Computed values

| formula | space group | system | theory | result | measured |
|---|---|---|---|---|---|
| PbFe2O4 | P21 | - | r2SCAN+U | calculated density 5.86 g/cm^3 | - |
| MoO(SO4) | P4/n | - | r2SCAN+D4 | calculated density 4.39 g/cm^3; formation energy with respect to competing phases 41 meV per atom | - |
| TiSnO4 | Pmma, orthorhombic | - | r2SCAN+U | calculated density 5.07 g/cm^3 | - |
| Sr2Te5Cl2 | Cmcm, orthorhombic | - | r2SCAN+rVV10 | calculated density 5.30 g/cm^3; formation energy with respect to competing phases 87 meV per atom; E_coh 3.43 eV atom⁻¹; N(EF) 0.23 per eV per atom | - |
| Ti2TaVC4 | R-3m, rhombohedral | no spin | r²SCAN | calculated density 7.74 g/cm^3; E_coh 7.38 eV atom⁻¹; N(EF) 0.309 per eV per atom | - |
| FeCoB2 | Pmn21 | - | r²SCAN | calculated density 7.23 g/cm^3; formation energy with respect to competing phases 34 meV per atom; E_coh 5.69 eV atom⁻¹; N(EF) 0.46 per eV per atom | - |
| Cs2AlOHF5 | C2/m, monoclinic | - | r2SCAN+rVV10 | calculated density 4.05 g/cm^3; formation energy with respect to competing phases 53 meV per atom; E_coh 4.45 eV atom⁻¹ | - |
| LT-LiCoO2 | - | - | r²SCAN | calculated density 5.14 g/cm^3; formation energy with respect to competing phases -51 meV per atom; E_coh 4.75 eV atom⁻¹ | LiCoO2 (layered rhombohedral, R-3m): density 5.05 g/cm³ |